- α-cristobalite SiO2(101) with 4.9 single silanols per nm², O atom (in a molecule with no bond to the surface; bonded to H and C; donating an H bond to O) of intact adsorbed CF3COOH, coverage 0.61 per nm²: r²SCAN on r²SCAN+rVV10 geometries O Bader charge (ground state) -1.22 e, Bader atomic charge q(O) in the core-hole final state, hole charge counted -0.74 e, Bader electrons gained by the adsorbate upon core-hole creation (overestimates the charge transfer) 0.11
- SF4(ads) on bare cubic-phase TaN(100), distorted, coverage 0.65 per nm², reacted: split into S (on Ta) and 4 × F (on Ta), 4 S-F bonds opened: vdW-DF2 (remark: the thin slab distorts; the surface is metastable, as it has a lower form) shortest bond length between an S atom of the adsorbate and an Ta atom of the surface 2.18 Å
- InGaZnO4 in P2/m, F on O's site next to Li on Zn's site, Ga and Zn ordered in rows, charge +1, spin 1/2, on the O site with 3 In and 1 Zn at a mean 2.12 Å, about Cs symmetry, nucleus: In with 6 O at 2.14 to 2.24 Å, 4.58 Å from the atom with the most spin, mean of 2 alike: DFT-HSE06 (remark: the sign means little, as η is near 1) indium-115 quadrupole coupling constant eQV_zz/h 164 MHz, asymmetry parameter η 0.94
- conversion of adsorbed CH2CH and adsorbed oxygen into adsorbed CH2C and adsorbed OH on Mo(111): rev-vdW-DF2 (remark: this method missed its lab check) activation energy Ea (reference: reactants adsorbed separately) 0.85 eV
- amorphous Al2O3 with 7.2 OH/nm², reaction O-H* + GaMe3 → O-GaMe2* + CH4 (GaMe3 = trimethylgallium), surface cell area 1.11 nm², p = 10 Pa: transition-state theory on HSE06-D3(BJ)//r²SCAN+rVV10 (remark: r2SCAN+rVV10 missed its lab check on sticking probabilities; one patch of a glass that a learned potential made; the slab has a lower form) log10 of the rate constant of the reverse reaction in s⁻¹ at 250 °C -4.7, log10 of the fraction of impinging molecules that react at 250 °C 0.0
- amorphous indium-zinc oxide (1:3 In:Zn), Zn atom (bonded to 4 O at 1.88 to 2.10 Å), no defects, quench #3: r²SCAN with semicore states (remark: such values missed their lab check; a learned potential made the glass) zinc-67 quadrupolar coupling C_Q -25.3 MHz
- single GeS sheet adopting the SnS crystal structure, -4% equibiaxial strain, relaxation seeded with a polar structure: r²SCAN+rVV10 (remark: not checked against measurements) d_min(Ge–S) for Ge with CN = 5 2.37 Å, longest Ge–S bond length (5-fold coordinated Ge) 3.28 Å
- monoclinic zirconium(IV) oxide in P21/c, Ru substitutional on Zr, net spin moment: 0 μB for charge -2, 1 μB for charge -3: DFT-HSE06 (remark: a lower electronic state was found; one charge is never the lowest (negative U); one vibration describes it poorly; such barriers missed their lab check, and real ones can be far lower) classical electron capture barrier at charge -2 from the configuration coordinate diagram 0.99 eV
- HfO2 in Pca21, Pd on Hf's site: DD-RSH-CAM (remark: less sure for a partly filled d or f shell) (2−/3−) thermodynamic transition level above the valence band edge 4.75 eV, (2−/3−) thermodynamic transition level below the conduction band edge 2.35 eV, (3−/4−) thermodynamic transition level above the valence band edge 5.53 eV, (3−/4−) thermodynamic transition level below the conduction band edge 1.58 eV
- aqueous-phase [LaF(H2O)8]2+, capped square antiprismatic, singlet: B3LYP-D4/C-PCM with 12 explicit outer waters average La–F bond length 2.502 Å, average La–OH₂ bond length 2.687 Å, nHB donated to outer-shell waters 13, number of solute–outer water hydrogen bonds with the solute as acceptor 7
- a parallel bilayer of H-MoTe2 midway between AbA BcB and AbA CaC stacking, under a vertical pressure of 8 GPa, sites lettered from the bottom, anions in capitals: r²SCAN+rVV10 (remark: not checked against measurements) energy (enthalpy) difference with respect to the AbA BcB configuration 85.20 meV per unit cell, interlayer gap Δz between the interfacial atomic planes 3.035 Å
- model native oxide of W: a-WO3, 4.1 OH nm⁻², reaction MoO2Br2 → MoO2Br* + Br*, surface cell area 1.46 nm²: optB88-vdW//r²SCAN+rVV10 (remark: r2SCAN+rVV10 missed its lab check on barriers; a lower path may exist; a structure isn't fully relaxed; one patch of a glass that a learned potential made; the saddle may be that of another motion) activation energy Ea referenced to the adsorbed state 0.37 eV, TS energy relative to separated reactants -0.46 eV